α-cristobalite-type SiO2(101) with 4.9 CH3/nm² attached to surface silicon atoms, C atom (in C4F6; bonded to 2 F and C) of reacted hexafluorobutadiene (turned into C5H3F6 (with CH3 from the slab, on Si)), areal coverage of 0.61 per square nanometer by r2SCAN on r2SCAN+rVV10 geometries (remark: other products may be lower) -> C Bader charge (ground state) 1.18 e, Bader charge on C in the core-hole state, including the charge of the hole 0.25 e, extra electrons in the adsorbate's Bader volumes with the core hole relative to the ground state (overestimate of charge transfer) 0.19